DFT results

HfTaSnTe₆ [P3m1, #156], +2% [11-20] uniaxial strain / MVS / density of states within about 0.2 eV of the Fermi level 0.312 states/eV per atom